Simulation summary

Within r²SCAN+rVV10, MgZrO3 (magnesium zirconate) in R32, rhombohedral is found to have a net moment of 0.00 μB/atom. CuTa2Te4 (10-1) in Pm, monoclinic was studied in r2SCAN, where its surface energy equals 0.28 J/m2. Within r2SCAN, HgGaSbTe (01-15) in R3m, rhombohedral is found to have a surface energy of 0.37 J/m2. CaNi5B2 in Immm, orthorhombic was studied in r2SCAN, where its energy of formation equals -0.30 eV/atom.